Within PET-OMAD-S (machine-learned potential), orthorhombic SrLuCuS3 [No. 63] (+3% biaxial strain in the (001) plane) is found to have a strain energy Es of 14.40 meV/atom and an avg. in-plane stress (+ = tension) of 3.584 GPa.
Within PBE, AlCu [Pmmn] is found to have a computed energy gap of 0.00 eV. Experiment gives AlCu (C2/m) a band gap of 0 eV (metallic, no gap).
Within MACE-MPA-0 (machine-learned potential), trigonal Ga2AlAs3 [No. 156] is found to have a V/N of 23.5 Å³/atom.
rhombohedral Mg4Zn3O7 [No. 166] (+1.2% biaxial strain in the (0001) plane) was studied in r2SCAN, where its hole conductivity effective mass (directional harmonic mean) equals 1.325 mₑ, its strain energy Es equals 3.202 meV/atom and its avg. in-plane stress (+ = tension) equals 4.426 GPa.
orthorhombic MgAu2P [No. 63] was studied in r2SCAN, where its V/N equals 18.5 Å³/atom.
Within PET-OMAD-S (machine-learned potential), HgZnGa4S8 [C2] (at 6 GPa) is found to have a V/N of 18.9 Å³/atom.
Within PBE0@PBE, trigonal LiBS2 [No. 156] is found to have a computed minimum vertical band gap of 3.102 eV.
Within PET-OMat-S+D3(BJ) (machine-learned potential), rhombohedral In2S3 [No. 166] (+2% uniaxial strain along [1-100], other dimensions held) is found to have a strain energy Es of 2.999 meV/atom and a uniaxial normal stress (compression negative) of 2.134 GPa.